Crystal  Space group  Method  Average interband ε₂ between 800 and 2500 nm
Pd₄Pt₂Au₃  C2/m  r2SCAN meta-GGA  56
MgPdCuAl  F-43m  r2SCAN meta-GGA  7.7